According to r2SCAN+rVV10 with HSE06 band edges, I4/m Ba2CaWO6(112) on R3m BaTiO3(11-20) has a valence offset (film less substrate) of -0.21 eV and a conduction offset (film less substrate) of 0.37 eV.
At the r2SCAN+rVV10 level, Pd3Te2(010) on a ZnSiAs2(100) substrate shows a shortest distance across of 2.31 Å and an interface dipole of 0.10 eV.
At the r2SCAN+rVV10 level, Nb(110) on a RbNdS2(10-14) substrate (remark: this method failed a lab check: work of separation) shows a work of separation of 1.25 J/m².
At the r2SCAN with HSE06 band edges level, Rh3Hf/a-Al2O3 (remark: a learned potential made the glass; doubtful) shows a hole barrier of 4.013 eV.
According to r²SCAN, a MgRh/β-Ga2O3(100) Schottky junction has an interface energy of -2.44 J/m².
According to r2SCAN+rVV10, Cmc21 WP2(111) on P6/mmm SrAg5(10-10) has a work of separation of 1.90 J/m², a shortest distance across of 2.41 Å and a contact potential of 1.52 eV.
According to a dielectric-dependent hybrid + SOC, the Sr0.5Pb0.5Zr0.75Hf0.25O3/BaTiO3 interface on a (001) BaTiO3 substrate (remark: this method failed a lab check: barrier for electrons) has an electron barrier from the first layer into the second of -1.241 eV.
According to r²SCAN, a LuSi/Si(001) Schottky junction, with Sb segregated at the interface has an interface energy of 1.13 J/m².
At the r²SCAN level, VSb2 on Si(111) shows an interface energy of 0.93 J/m².
According to r2SCAN with HSE06 band edges, a NbPt2/Ge(111) Schottky junction (remark: this method failed its lab check) has an electron barrier of 0.74 eV and a hole barrier of -0.08 eV.
At the r2SCAN with HSE06 band edges level, MoNb/a-SiO2 (remark: a learned potential made the glass; doubtful) shows a hole barrier of 5.305 eV.
According to r2SCAN+rVV10, tetragonal MoO2(100) on an AlN(11-20) substrate (remark: this method failed a lab check: work of separation) has a work of separation of 1.97 J/m².
According to r2SCAN+rVV10, Y2C(0001) on a rhombohedral Al2O3(0001) substrate (remark: this method failed a lab check: work of separation) has a work of separation of 1.64 J/m².
At the r2SCAN with HSE06 band edges level, largely disordered Ti3Ba/a-HfO2, with 7 interfacial O atoms per nm² (remark: a learned potential made the glass; doubtful) shows a hole barrier of 4.702 eV.
According to a dielectric-dependent hybrid + SOC, Ca0.5Pb0.5SnO3/PbSnO3 on PbSnO3(001) has a hole barrier from the first layer into the second of 0.062 eV, a calculated first layer's gap of 3.217 eV and a calculated second layer's gap of 3.003 eV.
At the r2SCAN+rVV10 with HSE06 band edges level, the Ca2Pt3O8(0001)/RbMnF3(111) interface shows a valence offset (film less substrate) of 1.00 eV and a conduction offset (film less substrate) of -1.53 eV.